DFT results

r²SCAN predicts that carbon substituting for nitrogen (next to 2 Mg, 3 Nb and 1 Sc) in MgScNb2N4 (P2/m, #10) (1-in-16 replacement) (remark: doubtful: the cells may differ in a second way, such as a distortion that only some of them made, so their differences needn't come from the stated change) has a density of states within about 0.4 eV of the Fermi level of 0.185 states/eV per atom.
LDA gives Ti substituting for Ta in Ta2V3Rh (P63/mmc) (1 in 12) a density of states within about 0.4 eV of the Fermi level of 0.987 states/eV per atom.
PBEsol predicts that neutral antisite palladium on the tungsten sublattice in MgWPd6 (P4/mmm, #123) (32-atom supercell) has a density of states within about 0.4 eV of the Fermi level of 0.664 states/eV per atom.
r²SCAN predicts that MnFeCo3Ni3 (Pmmm) has a density of states within about 0.4 eV of the Fermi level of 0.689 states/eV per atom, a spin polarisation near the Fermi level of -55.30 % and a largest spin moment on one atom of 3.526 μB.
r2SCAN+SOC gives platinum substituting for germanium in Cr3Ge (Pm-3n, #223) (1-in-8 replacement) a density of states within about 0.4 eV of the Fermi level of 0.751 states/eV per atom.
rev-vdW-DF2 gives Ge substituting for In in Ca2IrInN (P4/mmm) (1 in 6) a density of states within about 0.4 eV of the Fermi level of 0.480 states/eV per atom.
LDA predicts that Ti3ZnAl2 (P4/mmm) has a density of states within about 0.4 eV of the Fermi level of 0.939 states/eV per atom.
r²SCAN predicts that mercury substituting for gallium in UCoGa (P-62m, #189) (with 11.1% mercury) (remark: doubtful) has a density of states within about 0.4 eV of the Fermi level of 0.960 states/eV per atom, a spin polarisation near the Fermi level of 37.87 %, a net spin moment of the cell of 15.04 μB and a largest spin moment on one atom of 1.905 μB.
HSE06 gives mercury substituting for indium in NaCl-type indium arsenide (1-in-16 replacement) (remark: doubtful: this method may have relaxed the cell to another structure than the given one) a density of states within about 0.4 eV of the Fermi level of 0.405 states/eV per atom.
HSEsol+SOC gives Ti6CuTeSe (P-6) a density of states within about 0.4 eV of the Fermi level of 0.456 states/eV per atom.
vdW-DF3-opt1 gives In substituting for Pd (11-fold site) in Ca2Pd6Ga (C2/m) (1 in 24) a density of states within about 0.4 eV of the Fermi level of 0.361 states/eV per atom.
r2SCAN-L gives Mg2PdIn (P4/mmm, #123) a density of states within about 0.4 eV of the Fermi level of 0.339 states/eV per atom.
HSE06 gives a neutral missing molybdenum atom in Mo2Al (P-3m1, #164) (27-atom supercell) a density of states within about 0.4 eV of the Fermi level of 0.404 states/eV per atom.
HSE06 predicts that Nb3Mo4 (R-3, #148) has a density of states within about 0.4 eV of the Fermi level of 0.515 states/eV per atom.
r²SCAN gives neutral antisite cobalt on the yttrium sublattice in YCoGe (P4/nmm, #129) (24-atom supercell) a density of states within about 0.4 eV of the Fermi level of 0.669 states/eV per atom, a spin polarisation near the Fermi level of 0.97 %, a net spin moment of the cell of 5.523 μB and a largest spin moment on one atom of 2.104 μB.
r²SCAN gives Yb3Si5 (P31m, #157) (remark: doubtful) a density of states within about 0.4 eV of the Fermi level of 4.165 states/eV per atom.
HSE12s gives strontium substituting for barium in Ba2IrGaN (P4/mmm, #123) (1-in-12 replacement) a density of states within about 0.4 eV of the Fermi level of 0.522 states/eV per atom.
MN12-L predicts that WAl5 (P6_322, #182) has a density of states within about 0.4 eV of the Fermi level of 0.156 states/eV per atom.
r²SCAN predicts that a neutral Cu-on-As antisite (site 1 of 3) in Ca2Pt3CuAs4 (P-4m2) (30-atom cell) has a density of states within about 0.4 eV of the Fermi level of 0.383 states/eV per atom.
r²SCAN gives a neutral missing sulfur atom in HfZrCS (R3m, #160) (28-atom supercell) a density of states within about 0.4 eV of the Fermi level of 0.219 states/eV per atom.
HSE06 gives neutral antisite lithium on the antimony sublattice in Li2PdSb (F-43m, #216) (32-atom supercell) a density of states within about 0.4 eV of the Fermi level of 0.266 states/eV per atom.
HSE06 predicts that δ′-dititanium nitride has a density of states within about 0.4 eV of the Fermi level of 0.315 states/eV per atom.
HSE06 predicts that zirconium substituting for gold in B11 TiAu (with 25% zirconium) has a density of states within about 0.4 eV of the Fermi level of 0.786 states/eV per atom.
LDA predicts that phosphorus substituting for antimony in SrYSb (I4/mmm, #139) (with 25% phosphorus) has a density of states within about 0.4 eV of the Fermi level of 1.030 states/eV per atom.